## BiCdO2I (Cmcm)
G0W0 from r2SCAN (with r2SCAN's spin-orbit coupling added) results
computed minimum direct band gap (G0W0+SOC): 2.58 eV
computed energy difference between the lowest direct and fundamental quasiparticle gaps (G₀W₀ including spin–orbit coupling): 0.00 eV

## ordered TlBr0.5Cl0.5 (Fm-3m)
G0W0 from r2SCAN (with r2SCAN's spin-orbit coupling added) results
computed minimum direct band gap (G0W0+SOC): 3.08 eV
computed energy difference between the lowest direct and fundamental quasiparticle gaps (G₀W₀ including spin–orbit coupling): 0.37 eV

## CsNaTe (P4/nmm)
G0W0 from r2SCAN (with r2SCAN's spin-orbit coupling added) results
computed minimum direct band gap (G0W0+SOC): 3.61 eV
computed energy difference between the lowest direct and fundamental quasiparticle gaps (G₀W₀ including spin–orbit coupling): 0.09 eV

## SbAsTe2I2 (Cm)
G0W0 from r2SCAN (with r2SCAN's spin-orbit coupling added) results
computed minimum direct band gap (G0W0+SOC): 1.43 eV
computed energy difference between the lowest direct and fundamental quasiparticle gaps (G₀W₀ including spin–orbit coupling): 0.32 eV

## Se2S (C2)
G0W0 from r2SCAN (with r2SCAN's spin-orbit coupling added) results
computed minimum direct band gap (G0W0+SOC): 2.37 eV
computed energy difference between the lowest direct and fundamental quasiparticle gaps (G₀W₀ including spin–orbit coupling): 0.13 eV

## MoSi2P4 (P63/mmc)
G0W0 from r2SCAN (with r2SCAN's spin-orbit coupling added) results
computed minimum direct band gap (G0W0+SOC): 1.15 eV
computed energy difference between the lowest direct and fundamental quasiparticle gaps (G₀W₀ including spin–orbit coupling): 0.00 eV

## H2B4O7 (P21)
G0W0 from r2SCAN results
computed minimum direct band gap (G0W0+SOC): 10.77 eV
computed energy difference between the lowest direct and fundamental quasiparticle gaps (G₀W₀ including spin–orbit coupling): 0.09 eV

## LuWN3 (Pna21)
G0W0 from r2SCAN (with r2SCAN's spin-orbit coupling added) results
computed minimum direct band gap (G0W0+SOC): 2.16 eV
computed energy difference between the lowest direct and fundamental quasiparticle gaps (G₀W₀ including spin–orbit coupling): 0.14 eV

## KScSn2S6 (C2/m)
G0W0 from r2SCAN (with r2SCAN's spin-orbit coupling added) results
computed minimum direct band gap (G0W0+SOC): 3.14 eV
computed energy difference between the lowest direct and fundamental quasiparticle gaps (G₀W₀ including spin–orbit coupling): 0.13 eV

## Mg3OsH6 (Amm2)
G0W0 from r2SCAN (with r2SCAN's spin-orbit coupling added) results
computed minimum direct band gap (G0W0+SOC): 3.16 eV
computed energy difference between the lowest direct and fundamental quasiparticle gaps (G₀W₀ including spin–orbit coupling): 0.68 eV

## Li3TeI (P21/m)
G0W0 from r2SCAN (with r2SCAN's spin-orbit coupling added) results
computed minimum direct band gap (G0W0+SOC): 4.52 eV
computed energy difference between the lowest direct and fundamental quasiparticle gaps (G₀W₀ including spin–orbit coupling): 0.01 eV

## CsCl-type CsI (Pm-3m)
G0W0 from r2SCAN (with r2SCAN's spin-orbit coupling added) results
computed minimum direct band gap (G0W0+SOC): 6.09 eV
computed energy difference between the lowest direct and fundamental quasiparticle gaps (G₀W₀ including spin–orbit coupling): 0.00 eV

## Ba4AlSbO8 (Cmmm)
G0W0 from r2SCAN (with r2SCAN's spin-orbit coupling added) results
computed minimum direct band gap (G0W0+SOC): 5.09 eV
computed energy difference between the lowest direct and fundamental quasiparticle gaps (G₀W₀ including spin–orbit coupling): 0.00 eV

## tetragonal scheelite LuNbO4
G0W0 from r2SCAN (with r2SCAN's spin-orbit coupling added) results
computed minimum direct band gap (G0W0+SOC): 5.82 eV
computed energy difference between the lowest direct and fundamental quasiparticle gaps (G₀W₀ including spin–orbit coupling): 0.08 eV

## LuMg2NbN4 (C2/c)
G0W0 from r2SCAN (with r2SCAN's spin-orbit coupling added) results
computed minimum direct band gap (G0W0+SOC): 2.12 eV
computed energy difference between the lowest direct and fundamental quasiparticle gaps (G₀W₀ including spin–orbit coupling): 0.13 eV

## Cs2Ca2BrCl5 (I4/mmm)
G0W0 from r2SCAN (with r2SCAN's spin-orbit coupling added) results
computed minimum direct band gap (G0W0+SOC): 7.94 eV
computed energy difference between the lowest direct and fundamental quasiparticle gaps (G₀W₀ including spin–orbit coupling): 0.00 eV